First-principles data

[r²SCAN] NaTa7Sn2C6 [P-6m2]: crystal density = 12.02 g/cc, E_compound − E_competing phases = 74 meV per atom, cohesive energy = 7.35 eV per atom, total DOS at the Fermi energy = 0.33 per eV per atom
[r²SCAN+U] Mn17O32As6 [P-1]: crystal density = 4.82 g/cc, E_compound − E_competing phases = 6 meV per atom
[r²SCAN+U] NiI2O6 [Pa-3]: crystal density = 4.54 g/cc, E_compound − E_competing phases = 39 meV per atom [experiment: NiI2O6 (yellow): density 5.02 g/cm³ (298 K)]
[r²SCAN] Mo2Zn2MgO9 [P21/m]: crystal density = 3.98 g/cc, E_compound − E_competing phases = 17 meV per atom, cohesive energy = 5.10 eV per atom
[r²SCAN+rVV10] TeO2 [P212121]: crystal density = 5.83 g/cc, E_compound − E_competing phases = -60 meV per atom, cohesive energy = 3.84 eV per atom [experiment: TeO2 (P41212): cohesive energy 3.57 eV per atom (heats of formation); TeO2 (tetragonal, P41212): density 6.018 g/cm³ (298 K, X-ray density)]
[r²SCAN] CaBe5N4 [I-4]: crystal density = 3.05 g/cc, E_compound − E_competing phases = 111 meV per atom, cohesive energy = 5.16 eV per atom
[r²SCAN] SrAl2S4 [Cccm]: crystal density = 2.71 g/cc, E_compound − E_competing phases = 9 meV per atom, cohesive energy = 4.66 eV per atom
[r²SCAN] Ta10As3Se2 [Cmme]: crystal density = 13.02 g/cc, E_compound − E_competing phases = 43 meV per atom, cohesive energy = 6.68 eV per atom, total DOS at the Fermi energy = 0.34 per eV per atom